Calculations on the surface step IrF6* + Si* → IrF5* + SiF* on an Ir(211) slab carrying 3.7 preadsorbed Si atoms per nm² (1.09 nm² cell) with r²SCAN+rVV10//rev-vdW-DF2 (remark: the same calculation in rev-vdW-DF2 missed its lab check on clean surfaces' barriers; it may split as it lands; only an estimate, as no saddle converged) yield an activation barrier from the separately adsorbed reactants of 0.70 eV.

With HISS, we obtain for a N dopant on an O site in ferroelectric orthorhombic hafnia (on the O site with 3 Hf neighbours at a mean 2.10 Å, net spin 1 μB at charge +2 and 0 μB at charge +1, in a metastable form at charge +2) (remark: this method missed its lab check) a transition level above valence band (+2/+1) of 2.11 eV and a transition level below conduction band (+2/+1) of 4.86 eV.

With rev-vdW-DF2, we obtain for the reaction MoO2F2* → MoOF2* + O* on Mo(110) precovered with 10.7 CO per nm² (1.12 nm² cell) (remark: this method missed its lab check on clean surfaces' barriers; the layer rearranges into a higher form than its reference, and a lower one may exist; the clean surface was searched harder than the layer) an energy of the transition state less that on the clean surface, both relative to the gas of 2.53 eV.

Calculations on a rearranged OH-bearing amorphous Al2O3 slab with 3.6 Cl atoms per nm² in place of OH (1.11 nm² cell) with r²SCAN+rVV10 (remark: a rebuilt layer, which a real surface needn't reach; one patch of a glass that a learned potential made) yield a mean Cl-Al bond length (added Cl bonded to 1 Al) of 2.137 Å.

Calculations on the surface dissociation step AlF3* + * → AlF2* + F* on Al/Ru-terminated RuAl(110) with RPBE//rev-vdW-DF2 (remark: this method puts whole depositions too far uphill) yield a reaction energy (each species adsorbed separately) of 0.50 eV.

Calculations on an In atom (bonded to 6 O; 2.86 Å from the defect) at interstitial H (charge -1; as a hydroxyl; nearest metals In at 2.6 Å, In at 2.7 Å, In at 2.8 Å, In at 2.8 Å and In at 2.9 Å) in In2O3 in the amorphous state with r2SCAN (remark: not checked against measurements; a learned potential made the glass; metals trap two of the electrons, and in HSE06 such forms are almost never as stable as charge +1; includes a lasting rearrangement of the glass; without the cell's charged background, about 0.2 eV higher per unit of positive charge; with the core hole its sign may differ) yield an initial-state In 1s binding-energy shift (relative to its element's mean in the defect-free film) of -0.03 eV and an initial-state In 1s binding-energy shift (relative to the same atom without the defect) of -0.01 eV.

Calculations on the nearest metal to an H on metal at an O vacancy holding one H (charge -1; with two electrons trapped on metals) in amorphous oxide with a metal composition of In:Ga:Zn = 1:1:2 with LAK ΔSCF on r²SCAN geometries (remark: not checked against measurements; a learned potential made the glass; without the cell's charged background, about 0.2 eV higher per unit of positive charge; most sites may ionize in a larger cell; some sites include a lasting rearrangement of the glass; most sites are probably less stable than at charge +1) yield a core-level Ga 2p binding-energy shift (relative to its element's mean in the defect-free film, mean over 10 sites where that is Ga) of -0.06 eV, a core-level Ga 2p binding-energy shift (relative to its element's mean in the defect-free film, lowest of 10 sites where that is Ga) of -0.29 eV and a core-level Ga 2p binding-energy shift (relative to its element's mean in the defect-free film, highest of 10 sites where that is Ga) of 0.39 eV.

Calculations on a Li–Fe defect pair (Li_{Ga}–Fe_{Ga}) in β-gallium(III) oxide (space group C2/m, no. 12) (charge 0, spin 5/2, on the Ga site with 4 O at a mean 1.84 Å and the Ga site with 6 O at a mean 2.00 Å, about C1 symmetry, nucleus: O with 2 Ga at 1.83 to 1.98 Å and 1 Fe at 1.94 Å, 1.94 Å from the atom with the most spin) with PBEsol on HSE06 geometries (remark: not a gapped ground state in this method) yield an isotropic ¹⁷O hyperfine coupling a of -12.6 MHz, an axial ¹⁷O hyperfine coupling b (A∥ = a + 2b) of -1.45 MHz, a quadrupole coupling eQVzz/h of ¹⁷O of 4.62 MHz and a net spin on the atom (in its Voronoi cell) of 0.162 electrons.

With r²SCAN on r²SCAN+rVV10 geometries, we obtain for the adsorbed product of the step O-Zr(MeCp)2(OMe)* + O3 → O-Zr(MeCp)(OMe)(MeCpO3)* (earlier: Zr(MeCp)2Me(OMe) binds at O-H and loses Me as CH4) on OH-terminated α-cristobalite SiO2(101) bearing 4.9 single Si–OH groups per square nanometer (coverage 0.61 per nm²) (remark: the product may have lower forms) a shift of the vacuum level by the adsorbate (relative to the adsorbate-free surface) of -0.88 eV.

With HSE06, we obtain for a Mg–F defect pair (Mg_{Hf}–F_{O}) in HZO (HfZrO4) (space group Pc, no. 7) (polar orthorhombic phase, Hf and Zr in alternate (001) planes, charge 0, spin 1/2, on the O site with 1 Hf and 2 Zr at a mean 2.11 Å, about C1 symmetry, nucleus: O with 1 Mg at 2.10 Å, 1 Hf at 2.26 Å and 1 Zr at 2.27 Å, with the most spin) (remark: this charge is never the stable one) a principal ¹⁷O hyperfine value (smallest in size) of 78.3 MHz, a principal ¹⁷O hyperfine value (middle in size) of 79.8 MHz, a principal ¹⁷O hyperfine value (largest in size) of -298 MHz and a core-polarization part of the isotropic ¹⁷O hyperfine coupling of 107 MHz.

Calculations on CH2C* dissociation to CHC* + H* at the (100) surface of rhodium with optB88-vdW//rev-vdW-DF2 (remark: not checked against measurements) yield a reaction energy (each species adsorbed separately) of -0.10 eV.

With rev-vdW-DF2, we obtain for an ordered monolayer of the alcohol C12H26O (R-OH → RO* + ½ H2, R = dodecyl) on bare Au(111) (3.92 molecules per nm², 2 per cell) (remark: this kind of calculation missed its lab check; such tilts were far too large; without the herringbone reconstruction) a mean tilt of the tails from the surface normal of 48 degrees.